First-principles data

* wurtzite GaN with Sc on 50% of the cation sites, with the dopants filling whole columns along c, stress-free, Ga24Sc24N48 cell: HSE06 hybrid DFT (remark: not checked against measurements) squared thickness-mode coupling factor k_t² 17.4 %
* wurtzite GaN containing 33.3 at.% indium relative to total cations, (0001) film, ε$_{xx}$ = ε$_{yy}$ = 0%, single SQS cell (Ga$_{32}$In$_{16}$N$_{48}$): DFT-LDA (remark: not checked against measurements) squared thickness-mode coupling factor k_t² 2.6 %
* wurtzite AlN with Zr on 6.25% of the cation sites and compensating vacancies on 2.08% of the cation sites, (0001) film at 0% biaxial strain, one quasi-random Al44Zr3N48 cell: DFT-LDA (remark: the same calculation in r2SCAN+rVV10 missed its lab check) squared thickness-mode coupling factor k_t² 13.2 %
* wurtzite GaN:Zr with 18.8% cation-site substitution and 6.25% of cation sites vacant for charge compensation, no applied stress, one SQS realization with cell contents Ga$_{36}$Zr$_{9}$N$_{48}$: DFT (PBEsol) (remark: not checked against measurements) squared thickness-mode coupling factor k_t² 1.3 %
* wurtzite Zn$_{0.67}$Mg$_{0.33}$O:Y with 12.5% cation-site substitution and 6.25% of cation sites vacant for charge compensation, no applied stress, one SQS realization with cell contents Zn$_{23}$Mg$_{16}$Y$_{6}$O$_{48}$: DFT (PBEsol) (remark: not checked against measurements) squared thickness-mode coupling factor k_t² 14.4 %
* Sr/Zr co-substituted wurtzite AlN with cation-site fractions of 12.5% Sr and 12.5% Zr, no applied stress, one SQS realization with cell contents Al$_{36}$Sr$_{6}$Zr$_{6}$N$_{48}$: DFT (PBEsol) (remark: the same calculation in r2SCAN+rVV10 missed its lab check) squared thickness-mode coupling factor k_t² 7.5 %
* wurtzite Al$_{0.75}$Sc$_{0.25}$N containing 16.7 at.% lanthanum relative to total cations, (0001) film, ε$_{xx}$ = ε$_{yy}$ = 0%, single SQS cell (Al$_{28}$Sc$_{12}$La$_{8}$N$_{48}$): r2SCAN meta-GGA (remark: the same calculation in r2SCAN+rVV10 missed its lab check) squared thickness-mode coupling factor k_t² 10.8 %
* Mg/Si co-substituted wurtzite AlN with cation-site fractions of 8.33% Mg and 8.33% Si, (0001) film, ε$_{xx}$ = ε$_{yy}$ = -1%, single SQS cell (Al$_{40}$Mg$_{4}$Si$_{4}$N$_{48}$): r2SCAN+rVV10 (remark: this method missed its lab check) squared thickness-mode coupling factor k_t² 5.1 %
* wurtzite AlN with Be on 16.7% of the cation sites and Zr on 16.7% of the cation sites, stress-free, one quasi-random Al32Be8Zr8N48 cell: DFT-LDA (remark: the same calculation in r2SCAN+rVV10 missed its lab check) squared thickness-mode coupling factor k_t² 13.6 %
* wurtzite GaN containing 41.7 at.% scandium relative to total cations, (0001) film, ε$_{xx}$ = ε$_{yy}$ = -2%, single SQS cell (Ga$_{28}$Sc$_{20}$N$_{48}$): r2SCAN+rVV10 (remark: not checked against measurements) squared thickness-mode coupling factor k_t² 5.1 %
* wurtzite Al$_{0.67}$Sc$_{0.33}$N doped with Be on 12.5% of cation sites and charge-compensated by vacancies on 4.17% of the N sites, no applied stress, one SQS realization with cell contents Al$_{26}$Sc$_{16}$Be$_{6}$N$_{46}$: DFT-LDA (remark: the same calculation in r2SCAN+rVV10 missed its lab check) squared thickness-mode coupling factor k_t² 29.7 %
* Mg/Hf co-substituted wurtzite AlN with cation-site fractions of 16.7% Mg and 16.7% Hf, (0001) film, ε$_{xx}$ = ε$_{yy}$ = -3%, single SQS cell (Al$_{32}$Mg$_{8}$Hf$_{8}$N$_{48}$): r2SCAN+rVV10 (remark: this method missed its lab check) squared thickness-mode coupling factor k_t² 7.2 %
* wurtzite Al$_{0.67}$Sc$_{0.33}$N containing 12.5 at.% yttrium relative to total cations, no applied stress, one SQS realization with cell contents Al$_{26}$Sc$_{16}$Y$_{6}$N$_{48}$: DFT-LDA (remark: the same calculation in r2SCAN+rVV10 missed its lab check) squared thickness-mode coupling factor k_t² 29.9 %
* wurtzite GaN containing 8.33 at.% indium relative to total cations, (0001) film, ε$_{xx}$ = ε$_{yy}$ = +2%, single SQS cell (Ga$_{44}$In$_{4}$N$_{48}$): r2SCAN+rVV10 (remark: not checked against measurements) squared thickness-mode coupling factor k_t² 3.4 %
* Ca/Si co-substituted wurtzite AlN with cation-site fractions of 16.7% Ca and 16.7% Si, (0001) film, ε$_{xx}$ = ε$_{yy}$ = -1%, single SQS cell (Al$_{32}$Ca$_{8}$Si$_{8}$N$_{48}$): r2SCAN meta-GGA (remark: the same calculation in r2SCAN+rVV10 missed its lab check; functionals disagree widely) squared thickness-mode coupling factor k_t² 1.0 %
* wurtzite ZnO containing 8.33 at.% calcium relative to total cations, (0001) film, ε$_{xx}$ = ε$_{yy}$ = -2%, single SQS cell (Zn$_{44}$Ca$_{4}$O$_{48}$): DFT-LDA (remark: not checked against measurements) squared thickness-mode coupling factor k_t² 5.9 %
* wurtzite GaN with Y on 16.7% of the cation sites, (0001) film at +1% biaxial strain, one quasi-random Ga40Y8N48 cell: r2SCAN+rVV10 (remark: not checked against measurements) squared thickness-mode coupling factor k_t² 7.4 %
* Li/Nb co-substituted wurtzite GaN with cation-site fractions of 4.17% Li and 4.17% Nb, no applied stress, one SQS realization with cell contents Ga$_{44}$Li$_{2}$Nb$_{2}$N$_{48}$: r2SCAN meta-GGA (remark: not checked against measurements) squared thickness-mode coupling factor k_t² 1.7 %
* Sr/Ti co-substituted wurtzite GaN with cation-site fractions of 8.33% Sr and 8.33% Ti, no applied stress, one SQS realization with cell contents Ga$_{40}$Sr$_{4}$Ti$_{4}$N$_{48}$: r2SCAN meta-GGA (remark: not checked against measurements) squared thickness-mode coupling factor k_t² 1.7 %
* wurtzite AlN with Nd on 4.17% of the cation sites, stress-free, one quasi-random Al46Nd2N48 cell: DFT (PBEsol) (remark: the same calculation in r2SCAN+rVV10 missed its lab check) squared thickness-mode coupling factor k_t² 7.7 %
* wurtzite ZnO containing 25 at.% strontium relative to total cations, no applied stress, one SQS realization with cell contents Zn$_{36}$Sr$_{12}$O$_{48}$: DFT (PBEsol) (remark: not checked against measurements) squared thickness-mode coupling factor k_t² 12.0 %
* phosphorus-substituted GaN in the wurtzite structure at an anion-site concentration of 4.17%, fully relaxed Ga$_{48}$P$_{2}$N$_{46}$ supercell: DFT-LDA (remark: not checked against measurements) squared thickness-mode coupling factor k_t² 1.5 %
* wurtzite GaN with Zn on 16.7% of the cation sites and Zr on 16.7% of the cation sites, stress-free, one quasi-random Ga32Zn8Zr8N48 cell: r2SCAN+rVV10 (remark: not checked against measurements) squared thickness-mode coupling factor k_t² 8.2 %
* La-substituted wurtzite AlN (16.7% of all cation sites) with substitution limited to every second c-plane cation layer, fully relaxed Al$_{40}$La$_{8}$N$_{48}$ supercell: HSE06 hybrid DFT (remark: the same calculation in r2SCAN+rVV10 missed its lab check) squared thickness-mode coupling factor k_t² 3.9 %